Computed values

Q: What does DD-r2SCAN give for fluorine substituting for oxygen in cubic Y2O3 (ground-state configuration in each charge state) (remark: not checked against measurements)?
A: The transition level above valence band (+1/-1) is 5.84 eV, the pressure coefficient of the transition level's height above the valence band (+1/-1) is 16 meV/GPa and the pressure coefficient of the transition level's depth below the conduction band (+1/-1) is 13 meV/GPa.

Q: What does CCSD(T)//ωB97X-D3(BJ) give for the gas-phase EI fragmentation LaOCl + e⁻ → [LaO]⁺ + Cl + 2e⁻ (remark: not checked against measurements)?
A: The thermochemical threshold energy at 0 K is 10.03 eV.

Task: estimate the r2SCAN meta-GGA result for the (110) antiphase boundary in AlNi (space group Pm-3m, cubic) (nominal translation 1/2[1-11], laterally offset from the ideal structure, under 3% out-of-plane compression, accounting for work against that fixed stress) (remark: this method missed its lab check).
Answer: fault energy 640 mJ/m²

Q: What does r2SCAN meta-GGA give for a free-standing (112) nanofilm (thickness 0.66 nm) of NbP (space group I4_1md, tetragonal) (asymmetric slab of 6 atomic layers, Nb-terminated top surface) (remark: this method missed its lab check on elements' work functions; magnetic here, unlike the bulk, perhaps spuriously)?
A: The work function (mean of the top and bottom faces) is 4.18 eV.